Calculations on huntite-type LaFe3(BO3)4 with r2SCAN+U yield a largest atomic moment of 4.03 μB, a magnetisation of 0.00 T and a lead of parallel spins over the best other order of -18 meV per magnetic atom. With OFR2, we obtain for tetragonal Mn3FeCo4 (P4/mmm, tetragonal) a largest atomic moment of 2.93 μB, a magnetisation of 2.20 T, a size of the spin polarisation at Fermi level of 85 % and a lead of parallel spins over the best other order of 104 meV per magnetic atom. With r2SCAN+rVV10, we obtain for monoclinic PtRu11O48 (C2, monoclinic) (remark: the magnetic order is undecided) a largest atomic moment of 0.40 μB, a magnetisation of 0.03 T and a lead of parallel spins over the best other order of 0.0 meV per magnetic atom. Calculations on monoclinic FeRh6In3 (P21/m, monoclinic) with r²SCAN yield a largest atomic moment of 3.47 μB, a magnetisation of 0.00 T, a size of the spin polarisation at Fermi level of 0.00 % and a lead of parallel spins over the best other order of -47 meV per magnetic atom. Calculations on triclinic Fe3Ga3Si2 (P-1, triclinic) with r²SCAN yield a largest atomic moment of 1.93 μB, a magnetisation of 0.00 T, a size of the spin polarisation at Fermi level of 0.00 % and a lead of parallel spins over the best other order of -30 meV per magnetic atom. Calculations on tetragonal Fe5Ni2 (I4/mmm, tetragonal) with r²SCAN yield a largest atomic moment of 3.00 μB, a magnetisation of 2.28 T, a size of the spin polarisation at Fermi level of 75 % and a lead of parallel spins over the best other order of 53 meV per magnetic atom. Calculations on Sc16Ge15MoO56 (R-3m) with r²SCAN (remark: the magnetic order is undecided) yield a largest atomic moment of 1.02 μB and a magnetisation of 0.03 T. With HSE, we obtain for triclinic Ca16N8TeF7 (P-1, triclinic) (remark: the magnetic order is undecided) a largest atomic moment of 0.42 μB, a magnetisation of 0.02 T and a lead of parallel spins over the best other order of 0.0 meV per magnetic atom. Calculations on orthorhombic MnNiP2 (Pmc21, orthorhombic) with r2SCAN+rVV10 yield a largest atomic moment of 1.78 μB, a magnetisation of 0.00 T, a size of the spin polarisation at Fermi level of 0.00 % and a lead of parallel spins over the best other order of -46 meV per magnetic atom. With r²SCAN, we obtain for MnAgSn (F-43m) a largest atomic moment of 4.29 μB, a magnetisation of 0.76 T, a size of the spin polarisation at Fermi level of 27 % and a lead of parallel spins over the best other order of 76 meV per magnetic atom. Calculations on Ta5VC6 (C2/m) with r²SCAN yield a largest atomic moment of 1.09 μB, a magnetisation of 0.00 T, a size of the spin polarisation at Fermi level of 0.00 % and a lead of parallel spins over the best other order of -21 meV per magnetic atom. With r2SCAN+U, we obtain for hexagonal Mg2Cr3O8 (P63mc, hexagonal) a largest atomic moment of 1.78 μB, a magnetisation of 0.52 T and a lead of parallel spins over the best other order of 1 meV per magnetic atom. Calculations on cubic La3Co4Si4 (I-43m, cubic) with r²SCAN yield a largest atomic moment of 0.96 μB, a magnetisation of 0.00 T, a size of the spin polarisation at Fermi level of 0.00 % and a lead of parallel spins over the best other order of -55 meV per magnetic atom. Calculations on tetragonal TcCo5Ga4 (P4/mmm, tetragonal) with r²SCAN yield a largest atomic moment of 1.54 μB, a magnetisation of 0.44 T and a size of the spin polarisation at Fermi level of 13 %. Calculations on orthorhombic PtVO4 (Cmmm, orthorhombic) with HSE yield a largest atomic moment of 0.82 μB, a magnetisation of 0.00 T and a lead of parallel spins over the best other order of -11 meV per magnetic atom. Calculations on orthorhombic GdBiS3 (Pnma, orthorhombic) with r2SCAN+rVV10 (remark: the magnetic order is undecided) yield a largest atomic moment of 6.98 μB, a magnetisation of 0.00 T and a lead of parallel spins over the best other order of 0.0 meV per magnetic atom.